Calculated properties

Calculations on the band of the Si-O stretch of O bonded to Ge and Si (mixed with the bend of OH bonded to Ge; Ge-O stretch of O bonded to Ge and Si; 2 modes per cell) at the reacting site before the step Ge-O-H* + Hf(NMe2)4 → Ge-O-Hf(NMe2)3* + HNMe2 (earlier: GeCl4 binds at O-H and loses Cl as HCl, then H2O replaces the grafted group's Cl with OH, releasing HCl (three times)) on hydroxylated α-cristobalite SiO2(101) (single silanols, 4.9 OH/nm²) (cell covering 1.6 square nanometres) with r2SCAN+rVV10 (remark: such values missed their lab check in r2SCAN+rVV10) yield a harmonic wavenumber of the lowest mode in the band of 1108 1/cm, an ω_harm (highest mode of the band) of 1138 1/cm, a harmonic IR band position for out-of-plane polarization of 1132 1/cm and a harmonic frequency ω as probed by a surface-parallel IR field of 1113 1/cm.